| compound | symmetry | functional | energy relative to the P4mm phase [meV atom⁻¹] |
|---|---|---|---|
| STO (SrTiO₃) | Amm2, no. 38 | PBE+SOC | -0.24 |